Calculated properties

| Formula | Symmetry | Theory | Calculated bandgap energy [eV] |
|---|---|---|---|
| Ca2MgO3 | Immm | HSE | 5.92 |